Calculated properties

- Mg27PoSe26 (space group Fm-3m): r²SCAN net magnetization 0.00 μB per atom
- Nd2InTe (space group R-3m): r²SCAN ρ 6.77 g/cm3, energy above the convex hull of competing phases 80 meV atom⁻¹, DOS(E_F) 0.47 per eV per atom
- MnMo3Sb4O4F36 (space group P1): r2SCAN+U+rVV10 (remark: the magnetic order is undecided) maximum local magnetic moment 1.37 μB, volume magnetization μ_0M 0.02 T, energy of the lowest non-ferromagnetic order relative to the ferromagnetic state 0.0 meV per magnetic atom
- Zr5TaN6 (space group C2/m): r²SCAN formation energy per atom -1.78 eV/atom
- Rh2CdSi (space group P4/mmm): r²SCAN bulk modulus 184 GPa
- BiSc3S6 (space group P2_1/m): r2SCAN+rVV10 ρ 4.29 g/cm3, energy above the convex hull of competing phases 35 meV atom⁻¹, energy of cohesion 5.09 eV/atom
- Sr4TiN4 (space group P-1), Vac_N^{0} defect: r²SCAN (remark: unsure) total magnetic moment change ΔM upon vacancy formation 0.00 μB
- Ca5Pd2Sb (space group I4/mcm), Vac_Ca^{0} defect, at the Ca-rich extreme: r²SCAN defect formation energy 0.97 eV
- YNiAl2 (space group Cmcm), (130) surface plane, spin-restricted: r²SCAN electron work function 3.68 eV
- Ta3Ga2 (space group P4/mbm): r²SCAN formation energy per atom -0.36 eV/atom
- CsErFeSe3 (space group Cmcm): r²SCAN formation energy per atom -1.48 eV/atom
- ZnSb2Te4 (space group R-3m): r2SCAN+D4 interlayer sliding barrier 2.05 meV/Å^2